Computed values

According to DFT-r2SCAN, HfBeSr₂S₅ (Cmc2₁) has a V_zz at the Be nucleus of -0.33 ×10²¹ V/m², an electric field gradient asymmetry η at the beryllium nucleus of 0.92, a magnitude of e²qQ/h at the Be site of 0.424 MHz, a highest ν_NQR(Be) of 0.239 MHz, a V_zz at the Hf nucleus of -19.1 ×10²¹ V/m² and an electric field gradient asymmetry η at the hafnium nucleus of 0.25.
At the DFT-r2SCAN level, RhNi₃Hf₄ (Pmm2) shows an occupation n_5d per Hf atom of 3.0, a Hf 5d-band center vs. E_F (occupied states) of -2.52 eV, an occupation n_3d per Ni atom of 8.8, a Ni 3d-band center vs. E_F (occupied states) of -2.37 eV, an occupation n_4d per Rh atom of 8.3 and a Rh 4d-band center vs. E_F (occupied states) of -3.31 eV.
At the DFT-r2SCAN level, BiIn₈ (I4/mmm) shows a formation enthalpy of 0.0 eV per atom.
According to DFT-r2SCAN, GaNa₅Ge₂ (P2₁/m) has a hole eff. mass (b direction) of 0.78 m_0, a m* of holes at 5° from the normal to (001) of 0.88 m_0 and a hole effective mass m_h* at 5° from [100] of 2.1 m_0.